Calculated properties

According to rev-vdW-DF2//r2SCAN+rVV10, the reaction Br* + H* → HBr (ligand's removal by adsorbed hydrogen; following HBr → Br* + H*) on bare Ir(111) (1.02 nm² cell) (remark: not checked against measurements) has an E<sub>a</sub> of 1.37 eV, an E<sub>b</sub>,rev referenced to the adsorbed products of 0.01 eV and an energetic span of the reaction path, desorption included (largest rise from any state to a later one) of 1.71 eV.
According to RPBE//r2SCAN+rVV10, the reaction C2H3O2* + H2 → AcOH + H* at a full inhibitor layer of acetic acid (bound by AcOH → C2H3O2* + ½ H2; 7.6 per nm²) on clean ruthenium (0001) surface (1.57 nm² cell) (remark: r2SCAN+rVV10 missed its lab check on layers' densities and losses; includes a rearrangement of the surface) has a reaction barrier from the adsorbed state of 1.10 eV.
According to RPBE//r2SCAN+rVV10, the etch step (*O)Si(OH)3 + H2O(g) + H2O(g) → *OH + H2O(g) + Si(OH)4(g) (H2O breaking the last Si-O back bond, with a second H2O as the proton's relay; once the site has reacted with 2 H2O) on α-cristobalite SiO2(101) with 4.9 single silanols per nm² (1.63 nm² cell) (remark: r2SCAN+rVV10 missed its lab check on barriers; a higher saddle may lie on the way; the saddle covers only a later part of the step) has an energy barrier from the adsorbed state of 2.85 eV and a relative energy of the transition state, with the separated reactants as zero of 2.11 eV.
At the r2SCAN+rVV10 level, the etch step (*Si)2SiF2 + H2O(g) → (*Si)SiF2(OH) + *SiH (H2O breaking the Si-Si back bond; once the site has reacted with 1 F2) on silicon (100) surface in the 2×1 reconstruction with one fluorine atom at each end of every dimer (1.18 nm² cell) (remark: this method missed its lab check on barriers) shows an activation energy E<sub>a</sub> with respect to the adsorbed reactant state of 1.07 eV, a transition-state energy minus the sum of the isolated reactant energies of 0.51 eV and an E<sub>a</sub> (reverse) of 1.58 eV.
According to RPBE//r2SCAN+rVV10, the reaction HfCl4 → HfCl3* + Cl* on clean copper (111) surface (0.88 nm² cell) (remark: r2SCAN+rVV10 missed its lab check on barriers) has a reaction barrier from the adsorbed state of -0.05 eV and a transition-state level, with the zero of energy at the separated reactants of 0.81 eV.
According to RPBE//r2SCAN+rVV10, the reaction SiH3CH3(g) → SiH2CH3* + H* (dissociative adsorption; SiH2CH3 goes to the P atom and H to the Si atom) at the two atoms of one dimer (bare Si and bare P) on 2×1-reconstructed clean Si(001) (2.36 nm² cell) (remark: r2SCAN+rVV10 missed its lab check on barriers) has an energy barrier measured from the adsorbed state of 0.35 eV, a ΔE‡ measured from the infinitely separated reactants of 0.52 eV, an energy barrier of the reverse step of 1.48 eV and an overall reaction barrier, maximum energy rise from any state to a subsequent state of 0.52 eV.
According to ωB97M-V//r2SCAN+rVV10, the reaction O-ZnEt* + H2O → O-Zn(OH)* + C2H6 (co-reactant's ligand exchange; following O-H* + ZnEt2 → O-ZnEt* + C2H6; the grafted Zn is bonded to one O and one OH of the surface) on hydroxylated wurtzite ZnO(0001) with 5.6 bridging OH/nm² (1.08 nm² cell) (remark: r2SCAN+rVV10 missed its lab check on barriers; the barrier may be largely the molecule's release from another site; the polar slab has an unscreened field) has an energy barrier measured from the adsorbed state of 1.19 eV, a ΔE‡ measured from the infinitely separated reactants of 0.06 eV and an E<sub>b</sub>,rev referenced to the adsorbed products of 1.38 eV.
At the ωB97M-V//r2SCAN+rVV10 with a CCSD(T) cluster correction level, the etch step (*Si)2(*SiH)GeH + HF(g) → (*Si)(*SiH)GeHF + *SiH (HF breaking the Ge-Si back bond) on Si<sub>0.5</sub>Ge<sub>0.5</sub>(100)(2×1) with one H per dimer atom (at a site where one Ge atom starts bonded to H at 1.54, Si at 2.40, Si at 2.41, Si at 2.44 Å, 1.22 nm² cell) (remark: r2SCAN+rVV10 missed its lab check on barriers; a lower path may exist; one random arrangement of the alloy) shows an energy barrier from the adsorbed state of 2.23 eV, a relative energy of the transition state, with the separated reactants as zero of 2.05 eV, an E<sub>b</sub>,rev of 1.61 eV and an overall activation energy, taken as the largest climb from any state to a later one of 2.23 eV.